Calculations on Zn2Cd2SSe2Te [Amm2] with DFT (LDA) yield a shear modulus (Hill average) of 21.82 GPa, a Young's modulus (Hill average) of 58.44 GPa, a highest zone-centre vibration of the computed cell of 260.0 cm⁻¹, an energy of mixing from Cd4SSe2Te and Zn4SSe2Te in the Amm2 structure of 15.06 meV/atom, a Poisson's ratio (Hill average) of 0.339 and a longitudinal speed of sound in a polycrystal of 4.013 km/s.